- BaSrHfNbO6 in No. 216: SevenNet-l3i5 (machine-learned potential) volume per atom 14.3 A^3/atom
- Mn3Ir2Al3 in P-6m2, +2% uniaxial strain along [0001]: SevenNet-0 (machine-learned potential) volume per atom 15.7 A^3/atom